triclinic Ir6 Ni1 Pd1 Pt4 [P-1, No. 2] / PBEsol / bulk modulus 322 GPa
hexagonal In1 S2 Sc1(11-20) [P6$_3$/mmc, No. 194], thickness t = 3.7 Å / HSE06 / mean distance to the nearest neighbour 2.572 Å / distance between the film's outermost nuclei 2.413 Å / shortest distance between two atoms 2.441 Å
trigonal Pt2 Se10 Sn2 V1 [P-3m1, No. 164], neutral antisite vanadium on the platinum sublattice, supercell size: 45 atoms / r²SCAN+D3(BJ) / density of states within about 0.4 eV of the Fermi level 0.347 states/eV per atom / spin polarisation near the Fermi level 56.74 % / net spin moment of the cell 5.095 μB / largest spin moment on one atom 1.762 μB
hexagonal Co4 Rh1 [P-6m2, No. 187], Zn$_{\mathrm{Co}}$ center (site 4 of 5), 12.5% Zn doping / LDA / density of states within about 0.4 eV of the Fermi level 1.138 states/eV per atom / spin polarisation near the Fermi level -20.90 % / net spin moment of the cell 12 μB / largest spin moment on one atom 1.740 μB
rhombohedral Bi2 Na1 O6 Ru1 [R3, No. 146], Se$_{\mathrm{O}}$ center (3-fold site), 1 out of 18 / HSE06 (remark: doubtful: it includes the strain energy of another functional's geometry) / substitution energy 1.95 eV
cubic Co1 H6 La1 Sr1(110) [F-43m, No. 216], thickness t = 5.1 Å / HISS / magnetic moment 0.22 μB per atom
monoclinic Co4 Ir1 Ru2 Ti1 [C2/m, No. 12] / HSE06 / density of states within about 0.4 eV of the Fermi level 0.679 states/eV per atom
monoclinic Ag2 Pd5 [C2/c, No. 15] / EAM (force field) / lowest optical phonon at the zone centre (negative if imaginary) 73.30 cm⁻¹